[DFT-LDA] In2Ga2AlP5 (R3m), (11-20) surface, 8.0 Å film: ionisation energy = 5.58 eV
[GGA-PBEsol] NbTi₅N₆(100) surface (C2/m), film thickness 6.4 Å: average DOS within approximately ±0.2 eV of the Fermi level = 0.337 states/eV per atom
[DFT-LDA] NbInTl₄S₆ (Cm): arithmetic mean of the Voigt and Reuss shear moduli = 15.75 GPa, Hill Young's modulus E_H = 41.47 GPa
[MACE-MPA-0 (machine-learned potential)] Rh₄ZnMgO₈ (F-43m): average volume per atom = 11.6 Å3/atom
[r²SCAN] IrPt3Si4 (Pm), neutral Si-on-Pt antisite (site 3 of 3), 32-atom cell: average DOS within approximately ±0.4 eV of the Fermi level = 0.232 states/eV per atom
[GGA-PBE] GaAlNAs (P3m1), (11-20) surface, 7.0 Å film: electron affinity (EA) = 4.02 eV
[r²SCAN] Hf₄N₃ (I4/mmm): average DOS within approximately ±0.2 eV of the Fermi level = 0.419 states/eV per atom
[GGA-PBE] NiMnP(010) surface (Pnma), film thickness 3.4 Å: net magnetization = 1.16 μB/atom